At the DD-RSH-CAM level, a Mg substitutional on C in 4H-SiC (on the 2a site with 4 Si neighbours at a mean 1.89 Å) shows a shortest Mg–C bond length, q = 0 of 2.09 Å and a Mg off-site displacement, q = 0 of 1.36 Å.